{"formula": "ordered Sn₀.₅Si₀.₅O₂", "sg": "Cmmm", "xc": "PBE0", "computed band gap Eg [eV]": 4.48}
{"formula": "AlAs₂B", "sg": "R3m", "xc": "SCAN", "computed band gap Eg [eV]": 0.88}